| Compound | System | Theory | Remark | Hf 4f7/2 relative binding energy (substrate line set to zero) [eV] |
|---|---|---|---|---|
| hydroxylated (-111) face of monoclinic-phase HfO₂ bearing 2.3 terminal and 2.3 bridging OH groups per square nanometer | Hf atom (in C4H13HfN2; bonded to H and 2 N, and to 2 O of the surface) of the adsorbed product of the step O-Hf(NMe2)3* → O-HfH(NMe2)2* + MeN=CH2 (earlier: Hf(NMe2)4 binds at O-H and loses NMe2 as HNMe2), surface coverage 0.76 nm⁻² | PBEsol ΔSCF on r²SCAN+rVV10 geometries | its lab check passed, but had no case like this; the product may have lower forms; less sure for a transition metal in a compound | -0.71 |